DFT results

* Si(111) (top Si atoms each bonded to one OH) after replacing 2.6 OH/nm² with F, surface unit cell of 1.15 nm²: r2SCAN+rVV10 back-bond scission count per cell 0